DFT results

| crystal | case | theory | remark | result |
|---|---|---|---|---|
| amorphous ternary oxide containing indium and zinc in a mole ratio of 1 to 2 | Zn atom (bonded to 4 O; 3.23 Å from the defect) at interstitial H (charge -1; as a hydroxyl; nearest metals Zn at 2.5 Å, Zn at 2.5 Å, In at 2.7 Å, In at 2.9 Å and Zn at 3.0 Å) | LAK on r²SCAN geometries | such values missed their lab check; a learned potential made the glass; it may ionize in a larger cell; metals trap two of the electrons, and in HSE06 such forms are almost never as stable as charge +1; includes a lasting rearrangement of the glass | ⁶⁷Zn quadrupole coupling constant (C_Q) -31.0 MHz |
| amorphous ternary oxide containing gallium and zinc in a mole ratio of 1 to 5 | Zn atom (bonded to 3 O; to 4 O without the defect; 2.60 Å from the defect) at an O vacancy (charge 0; the missing O was bonded to 5 Zn; nearest metals Zn at 1.9 Å, Zn at 2.0 Å, Zn at 2.1 Å, Zn at 2.4 Å and Zn at 2.6 Å) | HSE06 on r²SCAN geometries | such values missed their lab check; a learned potential made the glass | ⁶⁷Zn quadrupole coupling constant (C_Q) 50.6 MHz |
| amorphous ternary oxide containing indium and zinc in a mole ratio of 2 to 1 | Zn atom (bonded to 4 O; 2.35 Å from the defect) at an O vacancy (charge 0; the missing O was bonded to 1 In and 3 Zn; nearest metals Zn at 1.9 Å, In at 2.2 Å, Zn at 2.3 Å, Zn at 2.3 Å and In at 3.3 Å) | r2SCAN | such values missed their lab check; a learned potential made the glass; includes a lasting rearrangement of the glass | ⁶⁷Zn quadrupole coupling constant (C_Q) 23.3 MHz; asymmetry parameter η of the electric field gradient tensor 0.47 |
| amorphous 1:3:6 indium-gallium-zinc oxide | Zn atom (bonded to 4 O at 1.93 to 2.00 Å), quenched structure 7, no defects | r2SCAN | such values missed their lab check; a learned potential made the glass | ⁶⁷Zn quadrupole coupling constant (C_Q) -14.4 MHz; asymmetry parameter η of the electric field gradient tensor 0.68 |
| amorphous In-Zn oxide (In:Zn = 1:3) | Zn atom (bonded to 4 O; 3.99 Å from the defect) (the lower in coupling of 2 such) at an O vacancy with one H 3.9 Å away (charge -1; as H on metal; the missing O was bonded to 1 In and 3 Zn; the metals nearest to the vacant site are Zn at 1.5 Å, Zn at 1.7 Å, Zn at 1.8 Å, Zn at 2.6 Å and Zn at 2.9 Å) | LAK on r²SCAN geometries | such values missed their lab check; a learned potential made the glass; metals trap two of the electrons, and in HSE06 such forms are almost never as stable as charge +1 | ⁶⁷Zn quadrupole coupling constant (C_Q) -20.8 MHz |
| amorphous In-Ga-Zn oxide (In:Ga:Zn = 2:1:3) | Zn atom (bonded to 4 O at 1.87 to 2.08 Å), defect-free, quenched sample 4 | r2SCAN | such values missed their lab check; a learned potential made the glass; the sign means little, as η is near 1 | ⁶⁷Zn quadrupole coupling constant (C_Q) -26.5 MHz; asymmetry parameter η of the electric field gradient tensor 0.93 |
| amorphous ternary oxide containing gallium and zinc in a mole ratio of 1 to 2 | Zn atom (bonded to 4 O; 3.67 Å from the defect) at an O vacancy with one H 3.9 Å away (charge -1; as H on metal; the missing O was bonded to 4 Zn; the metals nearest to the vacant site are Zn at 1.6 Å, Zn at 1.8 Å, Zn at 1.9 Å, Zn at 2.1 Å and Zn at 2.9 Å) | LAK on r²SCAN geometries | such values missed their lab check; a learned potential made the glass; it may ionize in a larger cell; metals trap two of the electrons, and in HSE06 such forms are almost never as stable as charge +1 | ⁶⁷Zn quadrupole coupling constant (C_Q) 14.7 MHz |
| amorphous ternary oxide containing indium and zinc in a mole ratio of 1 to 5 | Zn atom (bonded to 4 O at 1.93 to 2.06 Å) (the higher in coupling of 2 such), quenched structure 4, no defects | HSE06 on r²SCAN geometries | such values missed their lab check; a learned potential made the glass | ⁶⁷Zn quadrupole coupling constant (C_Q) 17.9 MHz |